First-principles data

Crystal  Space group  System  Theory  Remark  Result  measured
C  -  P substituting for C in a sheet, 1 in 32  PBE+D3(BJ)  -  net spin moment of the cell 0.996 μB; largest spin moment on one atom 0.052 μB  -
Ru2Co3Si5  P4/mmm  Ga substituting for Co (14-fold site), 1 in 12  r²SCAN+rVV10  doubtful: it includes the strain energy of another functional's geometry  substitution energy 2.96 eV  -
corundum-type indium oxide  -  -  LDA  -  formation energy -1.89 eV per atom  formation enthalpy -925.92 kJ/mol (α, 298 K)
ZrSnS4  P2/m  freestanding sheet, 2 ML  HSE06  -  electron affinity 6.15 eV  -